Calculated properties

Ba6IrO2 in C2/m, no. 12
functional: HSE06 hybrid DFT
density of states within about 0.2 eV of the Fermi level: 0.580 states/eV per atom

La4ZnAl2 in R-3m
functional: rev-vdW-DF2
remark: doubtful: it includes the strain energy of another functional's geometry
formation energy: -0.25 eV per atom